Calculated properties

* La2Pd3InGa4 (C222): PBEsol lattice parameter along the a axis 6.083 Å, lattice parameter b 6.128 Å, unit-cell parameter c 10.66 Å
* In₇P₂As₂Sb₃ (I4̄m2), neutral Sb vacancy (site 2 of 2), 28-atom supercell, referenced to the pure elements: r2SCAN+SOC (remark: doubtful: it includes the strain energy of another functional's geometry) E_f 2.49 eV
* HfRh3Ge2 (P63/mmc), (10-10) surface, 11.0 Å film: PBEsol electron work function 4.69 eV
* GdMnSi (P4/nmm), neutral Gd vacancy, 24-atom cell: PBEsol average nearest-neighbor outward relaxation at the defect site -0.025 Å, largest host-atom relaxation distance 0.145 Å